Computed values

Task: estimate the optB88-vdW//rev-vdW-DF2 result for the reaction TaH3Cp2(g) + 2 SiH4(g) → TaSi2(s) + 2 CpH(g) + 9/2 H2(g) (remark: this method missed its lab check, putting depositions too far uphill).
Answer: electronic reaction energy -0.27 eV, reaction free energy with each gas at 1 bar (200 °C) -2.40 eV, reaction free energy with each gas at 1 bar (300 °C) -2.83 eV and reaction free energy with each gas at 1 bar (400 °C) -3.27 eV

Task: estimate the rev-vdW-DF2 result for the reaction MoO2(acac)2(g) + 6 SiH(CH3)3(g) → Mo(s) + 5 Si(CH3)3(OH)(g) + 3 CHCCCH(g) + SiO(g) + 7 H2(g) + CH4(g) (acac: acetylacetonate) (remark: this method missed its lab check, putting depositions too far uphill).
Answer: electronic reaction energy 12.71 eV, reaction free energy with each gas at 1 bar (200 °C) 4.41 eV, reaction free energy with each gas at 1 bar (300 °C) 2.96 eV and reaction free energy with each gas at 1 bar (400 °C) 1.48 eV

Q: What does optB88-vdW//rev-vdW-DF2 give for the reaction 2 MoCl4(g) + 8/3 (CH3)3CNH2(g) → Mo2N(s) + 8/3 CH3C(CH2)CH3(g) + 5/6 N2(g) + 8 HCl(g) (remark: this method missed its lab check, putting depositions too far uphill)?
A: The electronic reaction energy is 4.31 eV, the reaction free energy with each gas at 1 bar (200 °C) is -1.07 eV, the reaction free energy with each gas at 1 bar (300 °C) is -1.98 eV and the reaction free energy with each gas at 1 bar (400 °C) is -2.90 eV.

Task: estimate the r2SCAN+rVV10//rev-vdW-DF2 result for the reaction Ni(EtCp)2(g) + 28 H2O(g) → Ni(s) + 14 CO2(g) + 37 H2(g) (remark: this method missed its lab check, putting depositions too far uphill).
Answer: electronic reaction energy 15.92 eV, reaction free energy with each gas at 1 bar (200 °C) -1.62 eV, reaction free energy with each gas at 1 bar (300 °C) -3.91 eV and reaction free energy with each gas at 1 bar (400 °C) -6.30 eV

Task: estimate the r2SCAN+rVV10//rev-vdW-DF2 result for the reaction WCl5(gas) + 5/2 HCOOH(gas) ⟶ W(solid) + 5/2 CO2(gas) + 5 HCl(gas) (remark: this method missed its lab check, putting depositions too far uphill).
Answer: electronic reaction energy 0.94 eV, reaction free energy with each gas at 1 bar (200 °C) -1.85 eV, reaction free energy with each gas at 1 bar (300 °C) -2.33 eV and reaction free energy with each gas at 1 bar (400 °C) -2.82 eV

Task: estimate the rev-vdW-DF2 result for the reaction Cu(P(CH3)3)Cp(g) + 25/2 O3(g) → Cu(s) + P(CH3)3(g) + 5 CO2(g) + 25/2 O2(g) + 5/2 H2O(g) (remark: this method missed its lab check, putting depositions too far uphill).
Answer: electronic reaction energy -43.16 eV, reaction free energy with each gas at 1 bar (200 °C) -48.00 eV, reaction free energy with each gas at 1 bar (300 °C) -49.05 eV and reaction free energy with each gas at 1 bar (400 °C) -50.08 eV

Q: What does RPBE//rev-vdW-DF2 give for the reaction Ir(CH2CHCHCH2)Cp(g) + 1/2 CH3CH2OH(g) → Ir(s) + CpH(g) + CH2CHCHCH2(g) + 1/2 CH3CHO(g) (remark: this method missed its lab check, putting depositions too far uphill)?
A: The electronic reaction energy is -0.26 eV, the reaction free energy with each gas at 1 bar (200 °C) is -1.27 eV, the reaction free energy with each gas at 1 bar (300 °C) is -1.46 eV and the reaction free energy with each gas at 1 bar (400 °C) is -1.64 eV.

Q: What does RPBE//rev-vdW-DF2 give for the reaction Ti(N(CH3)2)3Cp(g) + SiCl4(g) → TiSi(s) + 4 C2H4(g) + 3 HCN(g) + 4 HCl(g) (remark: this method missed its lab check, putting depositions too far uphill)?
A: The electronic reaction energy is 8.74 eV, the reaction free energy with each gas at 1 bar (200 °C) is 1.22 eV, the reaction free energy with each gas at 1 bar (300 °C) is -0.15 eV and the reaction free energy with each gas at 1 bar (400 °C) is -1.52 eV.

Task: estimate the optB88-vdW//rev-vdW-DF2 result for the reaction Ni(tmeda)Cl2(g) + 10/3 SiH2I2(g) → NiSi(s) + tmeda(g) + 5/3 SiI4(g) + 2/3 SiHCl3(g) + 3 H2(g) (tmeda: tetramethylethylenediamine) (remark: this method missed its lab check, putting depositions too far uphill).
Answer: electronic reaction energy -1.87 eV, reaction free energy with each gas at 1 bar (200 °C) -3.01 eV, reaction free energy with each gas at 1 bar (300 °C) -3.21 eV and reaction free energy with each gas at 1 bar (400 °C) -3.41 eV

Task: estimate the rev-vdW-DF2 result for the reaction Cu(hfac)2(g) + [AlI3]2(g) + 21/2 H2(g) → CuAl(s) + Al(hfac)I2(g) + CH3CCH(g) + C2H4(g) + 2 H2O(g) + 6 HF(g) + 4 HI(g) (hfac: hexafluoroacetylacetonate) (remark: this method missed its lab check, putting depositions too far uphill).
Answer: electronic reaction energy -1.26 eV, reaction free energy with each gas at 1 bar (200 °C) -3.21 eV, reaction free energy with each gas at 1 bar (300 °C) -3.81 eV and reaction free energy with each gas at 1 bar (400 °C) -4.39 eV

Q: What does r2SCAN+rVV10//rev-vdW-DF2 give for the reaction Ti(N(CH3)2)4(g) + 4 SiH2I2(g) → TiSi2(s) + 2 SiI4(g) + 2 HN(CH3)2(g) + 2 CH3NCH2(g) + 4 H2(g) (remark: this method missed its lab check, putting depositions too far uphill)?
A: The electronic reaction energy is 2.60 eV, the reaction free energy with each gas at 1 bar (200 °C) is -0.38 eV, the reaction free energy with each gas at 1 bar (300 °C) is -0.94 eV and the reaction free energy with each gas at 1 bar (400 °C) is -1.51 eV.

Q: What does RPBE//rev-vdW-DF2 give for the reaction HfCp2Cl2(g) + 11/3 SiH2Cl2(g) → HfSi(s) + 5/3 CpH(g) + 5/3 SiHCl3(g) + SiCl2(g) + 5/6 C2H4(g) + 7/3 HCl(g) (remark: this method missed its lab check, putting depositions too far uphill)?
A: The electronic reaction energy is 4.39 eV, the reaction free energy with each gas at 1 bar (200 °C) is 2.42 eV, the reaction free energy with each gas at 1 bar (300 °C) is 2.01 eV and the reaction free energy with each gas at 1 bar (400 °C) is 1.61 eV.

Task: estimate the r2SCAN+rVV10//rev-vdW-DF2 result for the reaction Co(iPr-dad)2(g) + SiH3N(CH3)2(g) → CoSi(s) + iPr-dad(g) + CH3CH(CH3)NCCHNC(CH3)CH3(g) + CH3NCH2(g) + 3 H2(g) (iPr-dad: 1,4-diisopropyl-1,4-diazabutadiene) (remark: this method missed its lab check, putting depositions too far uphill).
Answer: electronic reaction energy 3.07 eV, reaction free energy with each gas at 1 bar (200 °C) -0.28 eV, reaction free energy with each gas at 1 bar (300 °C) -0.86 eV and reaction free energy with each gas at 1 bar (400 °C) -1.45 eV

Task: estimate the r2SCAN+rVV10//rev-vdW-DF2 result for the formation of Mo5Si3(s) + 3 SiCl2(g) + 30 CO(g) + 9 H2(g) from 5 Mo(CO)6(g) + 6 SiH3Cl(g) (remark: this method missed its lab check, putting depositions too far uphill).
Answer: electronic reaction energy 27.46 eV, reaction free energy with each gas at 1 bar (200 °C) 5.04 eV, reaction free energy with each gas at 1 bar (300 °C) 0.80 eV and reaction free energy with each gas at 1 bar (400 °C) -3.40 eV

Task: estimate the RPBE//rev-vdW-DF2 result for the reaction HfBr4(g) + 3/2 (CH3)3CNH2(g) → HfN(s) + CH3C(CH2)CH3(g) + 1/2 CH3C(CH3)NH(g) + 1/4 C2H4(g) + 4 HBr(g) (remark: this method missed its lab check, putting depositions too far uphill).
Answer: electronic reaction energy 4.43 eV, reaction free energy with each gas at 1 bar (200 °C) 1.71 eV, reaction free energy with each gas at 1 bar (300 °C) 1.26 eV and reaction free energy with each gas at 1 bar (400 °C) 0.82 eV

Task: estimate the RPBE//rev-vdW-DF2 result for the reaction PtF6(gas) + 3/2 CH3OH(gas) ⟶ Pt(solid) + 3/2 CO(gas) + 6 HF(gas) (remark: this method missed its lab check, putting depositions too far uphill).
Answer: electronic reaction energy -6.43 eV, reaction free energy with each gas at 1 bar (200 °C) -9.99 eV, reaction free energy with each gas at 1 bar (300 °C) -10.67 eV and reaction free energy with each gas at 1 bar (400 °C) -11.36 eV

Task: estimate the r2SCAN+rVV10//rev-vdW-DF2 result for the reaction Ni(tmeda)Cl2(g) + 5/3 Al(CH3)3(g) → NiAl(s) + 2/3 AlCl3(g) + tmeda(g) + 5/2 C2H4(g) + 5/2 H2(g) (tmeda: tetramethylethylenediamine) (remark: this method missed its lab check, putting depositions too far uphill).
Answer: electronic reaction energy 0.90 eV, reaction free energy with each gas at 1 bar (200 °C) -1.81 eV, reaction free energy with each gas at 1 bar (300 °C) -2.27 eV and reaction free energy with each gas at 1 bar (400 °C) -2.73 eV

Task: estimate the rev-vdW-DF2 result for the reaction CoH(PF3)4(g) + (CH3)3CNH2(g) → Co(s) + 4 PF3(g) + 1/4 C2H4(g) + HCN(g) + 5/2 CH4(g) (remark: this method missed its lab check, putting depositions too far uphill).
Answer: electronic reaction energy 3.29 eV, reaction free energy with each gas at 1 bar (200 °C) -1.46 eV, reaction free energy with each gas at 1 bar (300 °C) -2.35 eV and reaction free energy with each gas at 1 bar (400 °C) -3.22 eV

Q: What does RPBE//rev-vdW-DF2 give for the reaction Ni(iPr-amd)2(g) + 6 SiH2I2(g) → NiSi2(s) + 2 CH3CH(CH3)NC(CH3)NC(CH3)CH3(g) + 4 SiHI3(g) + 5 H2(g) (iPr-amd: N,N'-diisopropylacetamidinate) (remark: this method missed its lab check, putting depositions too far uphill)?
A: The electronic reaction energy is -0.74 eV, the reaction free energy with each gas at 1 bar (200 °C) is -3.56 eV, the reaction free energy with each gas at 1 bar (300 °C) is -4.05 eV and the reaction free energy with each gas at 1 bar (400 °C) is -4.56 eV.

Task: estimate the rev-vdW-DF2 result for ZrI4(g) + 4/3 Si3H8(g) → ZrSi2(s) + 2 SiI2(g) + 16/3 H2(g) (remark: this method missed its lab check, putting depositions too far uphill).
Answer: electronic reaction energy 2.25 eV, reaction free energy with each gas at 1 bar (200 °C) -0.67 eV, reaction free energy with each gas at 1 bar (300 °C) -1.21 eV and reaction free energy with each gas at 1 bar (400 °C) -1.76 eV

Task: estimate the optB88-vdW//rev-vdW-DF2 result for the reaction 3 HfF4(g) + 6 (CH3)2NNH2(g) → Hf3N4(s) + 6 CH3NCH2(g) + 2 NH3(g) + 12 HF(g) (remark: this method missed its lab check, putting depositions too far uphill).
Answer: electronic reaction energy 9.00 eV, reaction free energy with each gas at 1 bar (200 °C) 0.80 eV, reaction free energy with each gas at 1 bar (300 °C) -0.69 eV and reaction free energy with each gas at 1 bar (400 °C) -2.21 eV

Q: What does RPBE//rev-vdW-DF2 give for the reaction 2.362 W(s) + CH3CH2OH(g) → 0.02128 W17O47(s) + 2 WC(s) + 3 H2(g) (remark: not checked against measurements)?
A: The electronic reaction energy is -0.20 eV, the reaction free energy with each gas at 1 bar (200 °C) is -1.67 eV, the reaction free energy with each gas at 1 bar (300 °C) is -1.84 eV and the reaction free energy with each gas at 1 bar (400 °C) is -2.02 eV.

Task: estimate the rev-vdW-DF2 result for the reaction Co(iPr-dad)2(g) + 2 SiH3CH3(g) → CoSi2(s) + 2 CH3CCH(g) + 4 C2H4(g) + 4 HCN(g) + 8 H2(g) (iPr-dad: 1,4-diisopropyl-1,4-diazabutadiene) (remark: this method missed its lab check, putting depositions too far uphill).
Answer: electronic reaction energy 13.62 eV, reaction free energy with each gas at 1 bar (200 °C) 1.28 eV, reaction free energy with each gas at 1 bar (300 °C) -0.88 eV and reaction free energy with each gas at 1 bar (400 °C) -3.06 eV

Task: estimate the optB88-vdW//rev-vdW-DF2 result for the reaction Ru(CH2CHCHCH2)(PhEt)(g) + 9 H2(g) → Ru(s) + 7/2 C2H4(g) + 5 CH4(g) (PhEt: ethylbenzene) (remark: this method missed its lab check, putting depositions too far uphill).
Answer: electronic reaction energy -4.92 eV, reaction free energy with each gas at 1 bar (200 °C) -3.75 eV, reaction free energy with each gas at 1 bar (300 °C) -3.75 eV and reaction free energy with each gas at 1 bar (400 °C) -3.72 eV